crystal; symmetry; system; method; remark; result
NiIr3La2P4; P-4m2, #115; +1.2% shear strain between [110] and [001]; PBEsol+DMFT; -; "largest lasting moment of a d shell in the paramagnet 0.120 μB; largest instantaneous moment of a d shell 0.996 μB; mass enhancement of the quasiparticles 1.097"
Ni2S2ClI; Pmm2, #25; -; PBEsol+DMFT; -; "largest lasting moment of a d shell in the paramagnet 0.259 μB; largest instantaneous moment of a d shell 1.099 μB; mass enhancement of the quasiparticles 1.296"
In3Ru; P42/mnm, #136; +3% biaxial strain in the (110) plane; PBEsol+DMFT; -; "largest lasting moment of a d shell in the paramagnet 0.074 μB; largest instantaneous moment of a d shell 1.463 μB"
Ga2Co3Ni3; Pmmm, #47; +2.4% biaxial strain in the (001) plane; PBEsol+DMFT; -; "largest lasting moment of a d shell in the paramagnet 1.045 μB; largest instantaneous moment of a d shell 1.642 μB; mass enhancement of the quasiparticles 2.551"
AuNi6Pt; P4/mmm, #123; -; PBEsol+DMFT; -; "largest lasting moment of a d shell in the paramagnet 0.384 μB; largest instantaneous moment of a d shell 1.049 μB; mass enhancement of the quasiparticles 2.236"
BiRuNaSbO6; R3, #146; +2.4% biaxial strain in the (0001) plane; PBEsol+DMFT; -; "largest lasting moment of a d shell in the paramagnet 0.918 μB; largest instantaneous moment of a d shell 1.398 μB"
VZrS2Se2; P-6m2, #187; -; PBEsol+DMFT; -; "largest lasting moment of a d shell in the paramagnet 0.743 μB; largest instantaneous moment of a d shell 1.898 μB; mass enhancement of the quasiparticles 1.754"
ZrV2Te4; Cm; -; PBEsol+DMFT; -; "largest lasting moment of a d shell in the paramagnet 3.006 μB; largest instantaneous moment of a d shell 3.216 μB"
AlNiCoNb; F-43m, #216; -; PBEsol+DMFT; -; "largest lasting moment of a d shell in the paramagnet 0.433 μB; largest instantaneous moment of a d shell 1.717 μB; mass enhancement of the quasiparticles 1.518"
Pt7Rh2; P-31m, #162; -; PBEsol+DMFT; -; "largest lasting moment of a d shell in the paramagnet 0.258 μB; largest instantaneous moment of a d shell 1.306 μB; mass enhancement of the quasiparticles 1.091"
Pt2Nb; Immm, #71; -; PBEsol+DMFT; -; "largest lasting moment of a d shell in the paramagnet 0.101 μB; largest instantaneous moment of a d shell 1.721 μB; mass enhancement of the quasiparticles 1.060"
Rb2CuBrCl2I; Amm2; -; PBEsol+DMFT; not the ground state; "largest lasting moment of a d shell in the paramagnet 0.061 μB; largest instantaneous moment of a d shell 0.348 μB; mass enhancement of the quasiparticles 1.018"
Mn2TiP2; I4/mmm, #139; -; PBEsol+DMFT; -; "largest lasting moment of a d shell in the paramagnet 0.349 μB; largest instantaneous moment of a d shell 1.858 μB; mass enhancement of the quasiparticles 1.389"
In2Mo2C; P63/mmc, #194; -; PBEsol+DMFT; -; "largest lasting moment of a d shell in the paramagnet 0.096 μB; largest instantaneous moment of a d shell 1.747 μB; mass enhancement of the quasiparticles 1.095"
Ni2YB2; Fddd, #70; -; PBEsol+DMFT; -; "largest lasting moment of a d shell in the paramagnet 0.045 μB; largest instantaneous moment of a d shell 1.067 μB; mass enhancement of the quasiparticles 1.096"
InPdCoHf; F-43m, #216; -; PBEsol+DMFT; -; "largest lasting moment of a d shell in the paramagnet 0.742 μB; largest instantaneous moment of a d shell 1.530 μB; mass enhancement of the quasiparticles 2.083"